Calculated properties

- ferroelectric o-phase (Pca21) Hf<sub>0.5</sub>Zr<sub>0.5</sub>O<sub>2</sub> (001) layer between two grounded W (110) contacts, 8 cation planes thick, ordered alloy, bcc W strained to fit the film, abrupt single-domain model, polarization counted from cubic fluorite, with 1/2 F added for each outermost cation at its top interface, polarized toward the top interface, at the interface that the polarization points away from: r2SCAN+rVV10 (remark: not checked against measurements) areal density of contacts from the film's Hf to the electrode's W 15.1 per nm², shortest length of contacts from the film's Hf to the electrode's W 2.95 Å, mean length of contacts from the film's Hf to the electrode's W 3.52 Å